Calculated properties

- Ag2AuTlTiO4 (space group P-42m): DFT-HSE06 theoretical density 6.556 g/cm^3, average nearest-neighbour interatomic distance 2.144 Å, unit-cell parameter a 5.711 Å, lattice constant c 5.662 Å, average of the 4 shortest interatomic distances from the O site 2.210 Å
- ReGe (space group P213, cubic): DFT-r2SCAN theoretical density 14.62 g/cm^3, average nearest-neighbour interatomic distance 2.449 Å, unit-cell parameter a 4.899 Å, average of the 13 shortest interatomic distances from the Ge site 2.817 Å